Simulation summary

| Compound | Symmetry | Case | Theory | Remark | Result |
|---|---|---|---|---|---|
| yttrium-doped wurtzite Zn0.67Mg0.33O (12.5% of the cation sites) with 6.25% compensating cation vacancies | - | zero pressure, one Zn23Mg16Y6O48 SQS, single-domain state | r2SCAN+rVV10 | this method missed its lab check; uncertain, as one strain is very soft | piezoelectric constant d33 23.7 pm/V; piezoelectric constant d31 -11.2 pm/V; piezoelectric constant d15 -19.0 pm/V |
| alpha-trisilicon tetranitride | - | substitutional arsenic impurity at the silicon site (As_Si), at the 6c position, 4 × N at ⟨d⟩ = 1.74 Å | DD-RSH-CAM | a further charge may be stable; this method missed its lab check | highest stable charge 1 e; lowest stable charge -3 e |
| a-In–Ga–Zn–O with cation ratio In:Ga:Zn = 3:1:2 | - | Zn atom (bonded to 4 O; 3.82 Å from the defect) at an O vacancy (charge +2; the missing O was bonded to 1 In, 2 Ga and 1 Zn; nearest metals Zn at 2.0 Å, In at 2.1 Å, Ga at 2.2 Å, Ga at 2.3 Å and In at 3.7 Å) | DFT (r2SCAN) | not checked against measurements; a learned potential made the glass; includes a lasting rearrangement of the glass; without the cell's charged background, about 0.2 eV higher per unit of positive charge; with the core hole its sign may differ | initial-state Zn 1s binding-energy shift (relative to its element's mean in the defect-free film) -0.11 eV; initial-state Zn 1s binding-energy shift (relative to the same atom without the defect) 0.15 eV |
| N(CH3)2 adlayer on the Ni/Si-terminated NiSi(111) surface | - | slab cell with a surface area of 1.16 nm² | rev-vdW-DF2 | not checked against measurements; the surface itself rearranges; a forced packing, past saturation | mean formation energy per adsorbate (6.0 per nm², against CH4(g), NH3(g) and H2(g)) 1.59 eV; mean formation energy per adsorbate (6.9 per nm², against CH4(g), NH3(g) and H2(g)) 2.06 eV |
| free pair of neutral calcium and gold atoms | - | classical trajectories on the repulsive branch of the lowest potential curve found, at the stated c.m. energy | scalar-relativistic CCSD(T) | not checked against measurements | momentum-transfer cross section (at 100 eV) 4.45 Å² |
| H out-diffusion at the Si-terminated tetragonal WSi2(112) surface | - | the most weakly bound atom of an adsorbed layer of 9.7 H atoms/nm² (8 per cell), with the others left on the surface, from its most stable site up to 2.15 Å deep to that on the surface, no tunneling | r2SCAN+rVV10 + harmonic transition-state theory on rescaled rev-vdW-DF2 geometries and vibrations | not checked against measurements | log10 of the rate constant in s⁻¹ (200 °C) 8.0; log10 of the rate constant in s⁻¹ (300 °C) 8.9; log10 of the rate constant in s⁻¹ (400 °C) 9.5 |
| the reaction SiH3N(CH3)2* → N(CH3)2* + SiH3* on Si-terminated NbSi2(10-12) | - | - | harmonic transition-state theory on rev-vdW-DF2 | this method missed its lab check on barriers; the saddle has no imaginary mode on a rigid slab; it probably has a faster way to split | log10 of the forward rate constant in s⁻¹ (200 °C) 10.2; log10 of the forward rate constant in s⁻¹ (300 °C) 10.7; log10 of the forward rate constant in s⁻¹ (400 °C) 11.0; log10 of the backward rate constant in s⁻¹ (300 °C, per site at unit coverages) 7.9; log10 of the reaction probability per collision from the gas (300 °C) 0.0 |
| SrRu2Ge2 | I4/mmm, no. 139 | after r2SCAN structural relaxation | LAK + Boltzmann transport with a constant mean free path | not checked against measurements | transverse orbital magnetoresistance Δρ/ρ (averaged over three axes, with field times mean free path at 100 T nm) 1.0 %; transverse orbital magnetoresistance Δρ/ρ (averaged over three axes, with field times mean free path at 1000 T nm) 35 %; longitudinal orbital magnetoresistance Δρ/ρ (averaged over three axes, with field times mean free path at 100 T nm) 0.14 %; longitudinal orbital magnetoresistance Δρ/ρ (averaged over three axes, with field times mean free path at 1000 T nm) 4.1 % |